Simulation summary

Compound; Method; U_eff [eV]; Eb [eV]
defect complex of a threefold-coordinated vacancy and an adjacent aluminum impurity in HfO2 at Δμ(O) = −2 eV; VASP (PBEsol, Makov-Payne); 0.276; 1.27